Simulation summary

| Compound | Symmetry | Theory | Result |
|---|---|---|---|
| Ni3RuGe2 | Pmc21, #26 | DFT (r2SCAN) | mean net atomic charge of Ni from Bader analysis -0.04 e; mean net atomic charge of Ru from Bader analysis -0.18 e; mean net atomic charge of Ge from Bader analysis 0.15 e |
| Sr2YAlS5 | Cmc21, #36 | DFT (r2SCAN) | mean net atomic charge of Sr from Bader analysis 1.56 e; mean net atomic charge of Y from Bader analysis 2.01 e; mean net atomic charge of Al from Bader analysis 2.33 e; mean net atomic charge of S from Bader analysis -1.49 e |
| Y2ScMgC | P4/mmm, #123 | DFT (r2SCAN) | mean net atomic charge of Y from Bader analysis 1.38 e; mean net atomic charge of Sc from Bader analysis 1.32 e; mean net atomic charge of Mg from Bader analysis -1.59 e; mean net atomic charge of C from Bader analysis -2.49 e |
| Tl4OIBr | P21/m, #11 | r2SCAN+rVV10 | mean net atomic charge of Tl from Bader analysis 0.61 e; mean net atomic charge of O from Bader analysis -1.17 e; mean net atomic charge of I from Bader analysis -0.59 e; mean net atomic charge of Br from Bader analysis -0.68 e |
| Zr6Ir2N | P21/c | DFT (r2SCAN) | mean net atomic charge of Zr from Bader analysis 1.29 e; mean net atomic charge of Ir from Bader analysis -2.88 e; mean net atomic charge of N from Bader analysis -1.95 e |
| LuPd2Ge | Pnma, #62 | DFT (r2SCAN) | mean net atomic charge of Lu from Bader analysis 1.73 e; mean net atomic charge of Pd from Bader analysis -0.79 e; mean net atomic charge of Ge from Bader analysis -0.15 e |
| lead fluoroberyllate (PbBeF4) | I41/amd, #141 | DFT (r2SCAN) | mean net atomic charge of Pb from Bader analysis 1.67 e; mean net atomic charge of Be from Bader analysis 1.78 e; mean net atomic charge of F from Bader analysis -0.86 e |
| Na3Sc2InO6 | C2/m, #12 | DFT (r2SCAN) | mean net atomic charge of Na from Bader analysis 0.86 e; mean net atomic charge of Sc from Bader analysis 2.07 e; mean net atomic charge of In from Bader analysis 1.87 e; mean net atomic charge of O from Bader analysis -1.43 e |
| molybdenum sesquisulfide (Mo2S3) | P21/m, #11 | DFT (r2SCAN) | mean net atomic charge of Mo from Bader analysis 1.22 e; mean net atomic charge of S from Bader analysis -0.81 e |
| DyNi9In2 | P4/mbm, #127 | DFT (r2SCAN) | mean net atomic charge of Dy from Bader analysis 1.63 e; mean net atomic charge of Ni from Bader analysis -0.27 e; mean net atomic charge of In from Bader analysis 0.40 e |
| MgHfZr | P4/nmm, #129 | DFT (r2SCAN) | mean net atomic charge of Mg from Bader analysis 0.57 e; mean net atomic charge of Hf from Bader analysis 0.04 e; mean net atomic charge of Zr from Bader analysis -0.58 e |
| sulfur (S) | Cc, #9 | r2SCAN+rVV10 | mean net atomic charge of S from Bader analysis 0.00 e |